First-principles data

## MoPt [P6̄m2, No. 187]
optB88-vdW results
lowest Γ-point phonon frequency excluding acoustic modes (imaginary reported as negative): 142.2 cm^-1

## ScTi₅Ru₂Al₄ [I4mm, No. 107]
DFT (PBEsol) results
DOS within ~0.4 eV of EF: 0.906 states/eV per atom
shear modulus (VRH average): 45.17 GPa
Young's modulus (Voigt–Reuss–Hill average): 121.8 GPa
maximum zone-centre vibrational frequency of the computational cell: 347.0 cm^-1
formation energy referenced to the P4/mmm phases of Sc₃RuAl₂ and Ti₃RuAl₂: 17.55 meV per atom
Poisson's ratio (Voigt–Reuss–Hill average): 0.349

## CaGe₂Ir₂ [I4/mmm, No. 139]
MACE-MPA-0 (machine-learned potential) results
formation energy per atom: -0.48 eV atom⁻¹

## Ta5Mo [P-3m1]
r2SCAN meta-GGA results
phonon contribution to the basal-plane electrical resistivity at 300 K: 18.00 μΩ·cm
c-axis ρe-ph at 300 K: 20.00 μΩ·cm
electron-phonon coupling parameter: 0.681
mean free path of electrons at 300 K: 4.182 nm

## BaLi2Se2 [I4/mmm]
HSE06 hybrid DFT results
theoretical min. direct gap: 2.570 eV
direction-averaged hole mass mh (harmonic mean): 0.596 m_0

## MgAl₂O₄ [Cmcm, No. 63], +1.5% uniaxial strain along [100]
HSE06+BSE results
n at 589 nm including e–h interaction: 1.809
measured: unstrained MgAl2O4 (Fd-3m): refractive index = 1.72 (mean index)

## Zr₂RuIn [P4/mmm, No. 123]
revTPSS results
DOS within ~0.2 eV of EF: 0.825 states/eV per atom
⟨vF⟩: 2.777 10⁵ m/s

## Ga₂AlBN₄ [P4̄2m, No. 111]
DFT (PBEsol) results
transverse acoustic velocity vT in polycrystalline form: 5.267 km/s
elastic Debye temperature θD: 819.0 K